Calculated properties

When SnSe (space group I4mm) is calculated with r2SCAN+rVV10, the effective mass of electrons is 0.11 m₀.

When Ba3SrSi8O8N8 (space group P1) is calculated with r²SCAN, the effective mass of electrons is 1.20 m₀.

When C26H22Br2N2O4 (space group P-1, triclinic) is calculated with r2SCAN+rVV10, the effective mass of electrons is 4.10 m₀.

When LiScSi2O6 (space group P21/c, monoclinic) is calculated with r²SCAN, the effective mass of electrons is 4.90 m₀.

We ran r2SCAN+U on 2H-barium manganite (space group P63/mmc, hexagonal) and found that its effective mass of electrons is 1.70 m₀.

We ran r2SCAN+rVV10 on CsHg2AlS4 (space group I222, orthorhombic) and found that its effective mass of electrons is 0.33 m₀.

When Rb4CuHg3F12 (space group I4/mmm, tetragonal) is calculated with r²SCAN, the effective mass of electrons is 0.60 m₀.

When La2BeGa2O7 (space group P-421m, tetragonal) is calculated with r²SCAN, the effective mass of electrons is 0.52 m₀.

We ran r2SCAN+rVV10 on Ba2AlGeP (space group P21/m, monoclinic) and found that its effective mass of electrons is 0.50 m₀.

When CuSnH2F8 (space group P-1) is calculated with r2SCAN+rVV10, the effective mass of electrons is 18.00 m₀.

We ran r²SCAN on ZnBeSe2 (space group Pna21, orthorhombic) and found that its effective mass of electrons is 0.22 m₀.

When LiTlRuBr6 (space group P312, trigonal) is calculated with r2SCAN+rVV10, the effective mass of electrons is 16.00 m₀.